Simulation summary

ZrCoIn [Pmma]; r²SCAN+rVV10; magnetic moment per atom 0.00 Bohr magnetons per atom